compound & theory & remark & bond dissociation energy at 0 K [eV] \\
\hline
gas-phase dissociation ZnEt(nPr) → Zn(nPr) + C2H5 & PBE0-D3(BJ)//ωB97X-D3(BJ) & not checked against measurements & 2.67 \\
reaction TeO2(OH)(g) → TeO(OH)(g) + O(g) & ωB97M-V//ωB97X-D3(BJ) & not checked against measurements & 2.50 \\
gas-phase dissociation PH2(SiMe3) → PH2 + SiMe3 & r2SCAN-D4//ωB97X-D3(BJ) & not checked against measurements & 3.01 \\
the gas-phase dissociation Ti(NMe2)2(OH)2 → Ti(NMe2)2(OH) + OH & r2SCAN-D4//ωB97X-D3(BJ) & not checked against measurements & 4.89 \\